Compound  Space group  Functional  Result  observed
ordered ZnS0.25Se0.5Te0.25  Pmm2  PBEsol  lattice constant a 4.025 Å; lattice constant b 4.026 Å; lattice constant c 11.30 Å; density 5.254 g/cm³; mean distance to the nearest neighbour 2.434 Å  -
rock-salt calcium selenide  -  PBEsol  lattice constant a 5.876 Å; density 3.898 g/cm³; mean distance to the nearest neighbour 2.938 Å; shortest distance from Ca to its first shell of neighbours 2.938 Å; longest distance from Ca to its first shell of neighbours 2.938 Å  a = 5.924 Å (rock salt), density 3.77 g/cm³ (B1)